First-principles data

At the HISS level, an interface-adjacent H interstitial in the Si3N4/GaN(1-100) heterostructure (on the a-Si3N4 side, 3.4 Å from interface 2, bonds: 1 N at charge +1, 1 Si at charge -1) (remark: one site in one model; one charge is only metastable; the H stays a proton, with its electrons on the stack's own atoms; not converged with the cell's size; the same calculation in HSE06 missed its lab check) shows a transition level above valence band of GaN (+1/0) of 4.94 eV. At the HISS level, an interface-adjacent H interstitial in the SiO2/GaN(1-100) heterostructure (distance to interface 1 = 0.1 Å, in a-SiO2, CN(N) = 1 at q = +1, CN(N) = 1 at q = -1) (remark: one site in one model; the H stays a proton, with its electrons on the stack's own atoms; its depth differs with its charge; the same calculation in HSE06 missed its lab check) shows a transition level above valence band of GaN (+1/0) of 3.32 eV. According to DFT-HSE06, an interface-adjacent O interstitial in the HfO2/GaN(0001) heterostructure (3.5 Å on the HfO2 side of interface 1 (Ga-face GaN(0001)/a-HfO2), bonded to 3 Hf + 1 O at charge 0 and to 4 Hf at charge -2) (remark: one site in one model; includes a wider rearrangement of the stack; not converged with the cell's size; this method missed its lab check) has a transition level above valence band of GaN (0/-2) of 0.68 eV, a transition level below conduction band of GaN (0/-2) of 2.53 eV, a transition level above valence band of amorphous HfO2 (0/-2) of 1.56 eV and a transition level below conduction band of amorphous HfO2 (0/-2) of 4.00 eV. According to DFT-r2SCAN, vacant Ga site near the interface of pseudomorphic Al0.25Ga0.75N on GaN(0001) (GaN side of interface 2, the N-face (000-1) of GaN facing Al0.25Ga0.75N, 1.6 Å in, 4 N neighbours) (remark: one site in one model; a metastable level in HSE06; the defect moves or rebonds away from this site; the same calculation in HSE06 missed its lab check) has a transition level above valence band of GaN (+3/+2) of 0.43 eV. At the HISS level, V_Ga near the Al2O3/GaN(0001) interface (at a depth of 3.4 Å in GaN, measured from interface 1 between its Ga face (0001) and Al2O3) (remark: one site in one model; the defect moves or rebonds away from this site; includes a wider rearrangement of the stack; the same calculation in HSE06 missed its lab check) shows a transition level above valence band of GaN (+4/+3) of 0.79 eV, a transition level above valence band of GaN (+3/+2) of 1.52 eV and a transition level above valence band of GaN (+2/-3) of 2.24 eV. According to HISS, the V_N + 2H defect close to the Al2SiO5/GaN(0001) interface (at a depth of 1.5 Å in GaN, measured from interface 1 between its Ga face (0001) and Al2SiO5) (remark: one site in one model; the passivant doesn't stay bonded at the defect; the defect moves or rebonds away from this site; includes a wider rearrangement of the stack; an unsure charge correction; the same calculation in HSE06 missed its lab check) has a transition level above valence band of GaN (+5/+3) of 1.89 eV. According to DFT-r2SCAN, an Al vacancy near the interface of pseudomorphic Al0.5Ga0.5N on GaN(0001) (6.0 Å into the Al0.5Ga0.5N from interface 2, the N face, (000-1), of GaN against Al0.5Ga0.5N, at a site bonded to 4 N) (remark: one site in one model; a metastable level in HSE06; the defect moves or rebonds away from this site; not converged with the cell's size; the same calculation in HSE06 missed its lab check) has a transition level above valence band of GaN (+3/+2) of 0.29 eV.